DFT results

| formula | symmetry | case | method | phonon-limited resistivity at 300 K along the most conductive direction (r2SCAN, with any spin-orbit correction) [uOhm cm] | resistivity anisotropy ρ_max/ρ_min (r2SCAN, with any spin-orbit correction) | ρph(77 K) from Ziman's resistivity formula [uOhm cm] | temperature coefficient of the phonon-limited resistivity at 300 K (r2SCAN, with any spin-orbit correction) [% per K] | r2SCAN Drude scattering time τ of electrons at 300 K, including any SOC correction [fs] | unscreened free-carrier plasma energy (r2SCAN meta-GGA, any SOC correction included) [eV] |
|---|---|---|---|---|---|---|---|---|---|
| Y2RhGe | Amm2 | spin-orbit: if heavy | r2SCAN | 52.64 | 2.36 | 13.35 | 0.348 | 7.7 | 3.06 |